Calculated properties

According to r2SCAN+rVV10, silicon monotelluride [C2, no. 5] has a formation energy from the elements of 0.03 eV atom⁻¹.
According to r2SCAN+rVV10, PbBr3 [C2/m, no. 12] has a formation energy from the elements of -0.74 eV atom⁻¹.
According to r²SCAN, a substitutionally disordered alloy of La3Ir0.875Ta0.125O7 [Cmcm, no. 63] has a formation energy from the elements of -2.96 eV atom⁻¹.
According to r2SCAN+U, a substitutionally disordered alloy of Y2Mo1.25Ti0.75O7 [I41/a, no. 88] has a formation energy from the elements of -3.22 eV atom⁻¹.
According to r2SCAN+U, CuCr2O4 [I41/amd] has a formation energy from the elements of -1.92 eV atom⁻¹. Experimentally, it has a formation enthalpy of -1293.3 kJ/mol (tetragonal, 298 K).
According to r²SCAN, a random alloy of Zn2V1.5P0.5O7 [C2/m] has a formation energy from the elements of -2.22 eV atom⁻¹.
At the r2SCAN+rVV10 level, a substitutionally disordered alloy of Al0.733Mn0.267Sb [F-43m, no. 216] shows a formation energy from the elements of -0.12 eV atom⁻¹.
At the r2SCAN+rVV10 level, a substitutionally disordered alloy of Hf0.259Zr0.741Se2 [P-3m1, no. 164] shows a formation energy from the elements of -1.56 eV atom⁻¹.
At the r²SCAN level, a substitutionally disordered alloy of Sc3.75Mn1.25Ge3 [P63/mcm, no. 193] shows a formation energy from the elements of -0.71 eV atom⁻¹.
According to r²SCAN, LaYS3 [P21/m] has a formation energy from the elements of -2.48 eV atom⁻¹.
At the r²SCAN level, a substitutionally disordered alloy of AlNb0.5Ta0.5O4 [C2/m, no. 12] shows a formation energy from the elements of -3.15 eV atom⁻¹.
According to r2SCAN+rVV10, Mo2Ta2O11 [R-3m, no. 166] has a formation energy from the elements of -2.56 eV atom⁻¹.
At the r²SCAN level, a substitutionally disordered alloy of Al0.5Sc0.5F3 [R-3c, no. 167] shows a formation energy from the elements of -4.04 eV atom⁻¹.
According to r2SCAN+U, langasite-type TaFe3Sr3Si2O14 has a formation energy from the elements of -2.83 eV atom⁻¹.
At the r2SCAN+rVV10 level, SnInF3 [Cmc21, no. 36] shows a formation energy from the elements of -2.16 eV atom⁻¹.
At the r²SCAN level, monoclinic tungsten(VI) oxide [P21/c, no. 14] shows a formation energy from the elements of -2.31 eV atom⁻¹. In the lab, it shows a formation enthalpy of -842.7 kJ/mol (monoclinic, 298 K).
At the r2SCAN+U level, a substitutionally disordered alloy of (Fe0.625In0.375)2O3 [R-3c, no. 167] shows a formation energy from the elements of -1.74 eV atom⁻¹.
According to r²SCAN, Zr4ScN5 [I4/m, no. 87] has a formation energy from the elements of -2.01 eV atom⁻¹.
At the r2SCAN+U level, a substitutionally disordered alloy of Y0.75Gd0.25TiO3 [Pnma, no. 62] shows a formation energy from the elements of -3.58 eV atom⁻¹.
At the r²SCAN level, a random alloy of Y1.5Bi0.5Ir2O7 [Fd-3m] shows a formation energy from the elements of -2.01 eV atom⁻¹.
According to r²SCAN, 15R-SiC [R3m] has a formation energy from the elements of -0.30 eV atom⁻¹. When SiC (R3m) is measured, the formation enthalpy is -65.6 kJ/mol (15R, 298 K).
According to r2SCAN+U, a random alloy of LaV0.5Ti0.5O3 [Pnma] has a formation energy from the elements of -3.44 eV atom⁻¹.
According to r2SCAN+U, Mo2WO6 [P42/mnm, no. 136] has a formation energy from the elements of -2.10 eV atom⁻¹.
According to r²SCAN, BaNiO2 [Cmcm] has a formation energy from the elements of -2.06 eV atom⁻¹.
According to r²SCAN, a substitutionally disordered alloy of LaSc0.5Rh0.5O3 [Pnma, no. 62] has a formation energy from the elements of -3.12 eV atom⁻¹.
At the r²SCAN level, a random alloy of ZnSe0.745S0.255 [F-43m] shows a formation energy from the elements of -0.88 eV atom⁻¹.
At the r²SCAN level, a substitutionally disordered alloy of AgIn0.25As0.75Se2 [R-3m, no. 166] (remark: The cell didn't keep the structure that is given, since it was strained by 4%, so its values are those of a distorted form) shows a formation energy from the elements of -0.21 eV atom⁻¹.
At the r²SCAN level, a substitutionally disordered alloy of Y0.875Bi0.125VO4 [I41/amd, no. 141] shows a formation energy from the elements of -3.15 eV atom⁻¹.
According to r²SCAN, a substitutionally disordered alloy of ScAg2Au2 [I4/m, no. 87] has a formation energy from the elements of -0.43 eV atom⁻¹.